[r²SCAN+rVV10] Si(100)-(2×1):H,NH2 with one of each on every dimer and all NH2 along the same edge of the row, Si atom (bonded to 3 Cl and Si, and to N of the surface) of intact adsorbed Si2Cl6, coverage 0.85 per nm²: smallest bond length d(Si–Cl) = 2.12 Å, max. Si-Cl bond distance = 2.13 Å, Si-Si bond distance = 2.36 Å, distance from adsorbate Si to the bonded surface N atom = 1.95 Å, z coordinate relative to the highest non-hydrogen atom of the slab without adsorbate = 1.5 Å
[r²SCAN+rVV10] hydroxyl-covered monoclinic HfO2(001) with a bridging OH density of 7.6 × 10¹⁴ cm⁻², Si atom (in Cl5Si2; bonded to 2 Cl and Si, and to 3 O of the surface) of the adsorbed product of the step O-H* + Si2Cl6 → O-Si(SiCl3)Cl2* + HCl (SiCl3 = trichlorosilyl), coverage 0.95 per nm² (remark: the product may have lower forms): smallest bond length d(Si–Cl) = 2.23 Å, max. Si-Cl bond distance = 2.27 Å, Si-Si bond distance = 2.39 Å, shortest Si(adsorbate)–O(surface) bond length = 1.72 Å, distance from Si to the farthest surface O atom bonded to it = 1.85 Å, z coordinate relative to the highest non-hydrogen atom of the slab without adsorbate = 0.7 Å
[r²SCAN+rVV10] α-cristobalite SiO2(101) with 4.9 OCH3 per nm², Si atom (in Cl3Si; bonded to 3 Cl, and to O of the surface) of reacted SiCl4 (split into Cl3Si (on O) and CH3Cl (with CH3 from the slab, with no bond to the surface)), coverage 0.61 per nm² (remark: other products may be lower): smallest bond length d(Si–Cl) = 2.02 Å, max. Si-Cl bond distance = 2.04 Å, distance from adsorbate Si to the bonded surface O atom = 1.59 Å, z coordinate relative to the highest non-hydrogen atom of the slab without adsorbate = 0.7 Å